Calculated properties

formula & case & functional & remark & result \\
\hline
aq. H$_2$O$_2$ oxidation of GeHF$_2$-SiH$_3$ (Ge-Si bond, SiGe cluster model) & 3 further explicit waters, etchant at 1 mol/L, multistep oxidation & r2SCAN-D4/SMD//B3LYP-D4 & this method missed its lab check & Gibbs energy of the reactant complex relative to the separated reactants (25 °C) 17.3 kJ/mol; Gibbs energy of the first intermediate relative to the separated reactants (with the bond whole, 25 °C) 38.2 kJ/mol; Gibbs energy of the second intermediate relative to the separated reactants (with the bond broken and nothing in its place, 25 °C) 27.6 kJ/mol; Gibbs energy of the third transition state relative to the separated reactants (Ge-O forms, O-O breaks and H transfer, 25 °C) 41.4 kJ/mol; Gibbs energy of the product complex relative to the separated reactants (25 °C) -435.6 kJ/mol \\
aqueous cleavage of the Si-N bond of Si(OH)3-NH2 (a cluster model of silicon nitride) by acetic acid & 3 further explicit waters, etchant at 1 mol/L, associative path & r2SCAN-D4/SMD//B3LYP-D4 & this method missed its lab check & Gibbs energy of the reactant complex relative to the separated reactants (25 °C) -5.9 kJ/mol; Gibbs energy of the first transition state relative to the separated reactants (Si-O forms, 25 °C) 5.0 kJ/mol; Gibbs energy of the intermediate relative to the separated reactants (adduct, 25 °C) -21.4 kJ/mol; Gibbs energy of the second transition state relative to the separated reactants (Si-N breaks, 25 °C) 8.1 kJ/mol; Gibbs energy of the product complex relative to the separated reactants (25 °C) -26.8 kJ/mol \\
aqueous cleavage of the Si-H bond of Si(SiH3)(NH2)(OH)-H (a cluster model of silicon with nitrogen) by water & 3 further explicit waters, in pure water, associative path & PBE0-D3(BJ)/SMD//B3LYP-D4 & this method missed its lab check & Gibbs energy of the reactant complex relative to the separated reactants (25 °C) 10.7 kJ/mol; Gibbs energy of the first transition state relative to the separated reactants (Si-O forms and 2 H transfers, 25 °C) 52.7 kJ/mol; Gibbs energy of the intermediate relative to the separated reactants (adduct, 25 °C) -6.2 kJ/mol; Gibbs energy of the second transition state relative to the separated reactants (Si-H breaks and 2 H transfers, 25 °C) 68.9 kJ/mol; Gibbs energy of the product complex relative to the separated reactants (25 °C) -80.0 kJ/mol \\
Si-Sn bond breaking by OH⁻(aq) in SiGeSn modeled as a SiH$_3$-SnH$_3$ cluster & 3 further explicit waters, etchant at 1 mol/L, associative path & ωB97M-V/SMD//B3LYP-D4 & this method missed its lab check & Gibbs energy of the reactant complex relative to the separated reactants (25 °C) 32.6 kJ/mol; Gibbs energy of the first transition state relative to the separated reactants (Si-O forms, 25 °C) 52.7 kJ/mol; Gibbs energy of the first intermediate relative to the separated reactants (adduct, 25 °C) 38.9 kJ/mol; Gibbs energy of the second transition state relative to the separated reactants (Si-Sn breaks, 25 °C) 42.2 kJ/mol; Gibbs energy of the second intermediate relative to the separated reactants (with the bond broken and a new group on the center, 25 °C) -25.4 kJ/mol; Gibbs energy of the third transition state relative to the separated reactants (H transfer, 25 °C) 8.6 kJ/mol \\
the aqueous cleavage of the Al-O bond of Al(OH)F(H2O)-OAl(OH)2(H2O) (a cluster model of Al2O3) by HF2⁻ & 3 further explicit waters, etchant at 1 mol/L, a path on which the metal first binds the new group & PBE0-D3(BJ)/SMD//B3LYP-D4 & this method missed its lab check; includes the metal's uptake of water; the metal may hold too few waters; forms with a further bridge, which can be much lower, were left out & Gibbs energy of the reactant complex relative to the separated reactants (25 °C) -3.0 kJ/mol; Gibbs energy of the first transition state relative to the separated reactants (Al-F forms and H transfer, 25 °C) 14.4 kJ/mol; Gibbs energy of the first intermediate relative to the separated reactants (with the bond whole and a new group other than water on the metal, 25 °C) -53.7 kJ/mol; Gibbs energy of the second transition state relative to the separated reactants (Al-F forms, 25 °C) -22.3 kJ/mol; Gibbs energy of the second intermediate relative to the separated reactants (with the bond whole and a new group other than water on the metal, 25 °C) -78.3 kJ/mol; Gibbs energy of the third transition state relative to the separated reactants (Al-O breaks, 25 °C) -43.1 kJ/mol \\
In–As bond cleavage in In(OH)$_2$(H$_2$O)-AsH$_2$ (a cluster model of InAs) by HBr in aqueous solution & 3 further explicit waters, etchant at 1 mol/L, its parts already together, a path on which the metal first binds the new group & r2SCAN-D4/SMD//B3LYP-D4 & this method missed its lab check; includes the metal's uptake of water; the metal may hold too few waters & Gibbs energy of the reactant complex relative to the separated reactants (25 °C) -55.8 kJ/mol; Gibbs energy of the first transition state relative to the separated reactants (In-Br forms, 25 °C) -37.5 kJ/mol; Gibbs energy of the first intermediate relative to the separated reactants (with the bond whole and a new group other than water on the metal, 25 °C) -75.8 kJ/mol; Gibbs energy of the second transition state relative to the separated reactants (3 H transfers, 25 °C) 14.4 kJ/mol; Gibbs energy of the second intermediate relative to the separated reactants (with the bond whole and a new group other than water on the metal, 25 °C) -18.8 kJ/mol; Gibbs energy of the third transition state relative to the separated reactants (In-As breaks, 25 °C) -7.3 kJ/mol \\
aqueous TaO(OH)$_2$-OTaO(OH)$_2$ + Cl⁻ reaction (Ta–O cleavage, Ta$_2$O$_5$ cluster model) & 3 further explicit waters, etchant at 1 mol/L, a path on which the metal first binds the new group & PBE0-D3(BJ)/SMD//B3LYP-D4 & this method missed its lab check; includes the metal's uptake of water; the metal may hold too few waters; forms with a further bridge, which can be much lower, were left out & Gibbs energy of the reactant complex relative to the separated reactants (25 °C) -58.7 kJ/mol; Gibbs energy of the first transition state relative to the separated reactants (Ta-Cl forms, 25 °C) -23.3 kJ/mol; Gibbs energy of the intermediate relative to the separated reactants (with the bond whole and a new group other than water on the metal, 25 °C) -42.9 kJ/mol; Gibbs energy of the second transition state relative to the separated reactants (Ta-O breaks, 25 °C) -2.3 kJ/mol; Gibbs energy of the product complex relative to the separated reactants (25 °C) -15.8 kJ/mol \\
GeH(GeH$_3$)(OH)-GeH$_3$ + HO$_2$⁻ reaction (aqueous Ge-Ge oxidation, cluster model of Ge) & 3 further explicit waters, etchant at 1 mol/L, one-step oxidation & ωB97M-V/C-PCM//B3LYP-D4 & this method missed its lab check & Gibbs energy of the reactant complex relative to the separated reactants (25 °C) 6.3 kJ/mol; Gibbs energy of the transition state relative to the separated reactants (2 Ge-O bonds form, Ge-Ge breaks, O-O breaks and H transfer, 25 °C) 67.4 kJ/mol; Gibbs energy of the product complex relative to the separated reactants (25 °C) -350.6 kJ/mol \\